Simulation summary

formula	space group	theory	stiffness matrix element C33 [GPa]	stiffness matrix element C44 [GPa]	isotropic Poisson ratio (VRH)	polycrystalline longitudinal elastic wave velocity v_l [km s⁻¹]	v_t (polycrystal) [km s⁻¹]	θ_D from the mean sound velocity [K]
V5Mo2	I4/mmm, tetragonal	PBEsol	332.8	37.86	0.372	6.213	2.807	394.6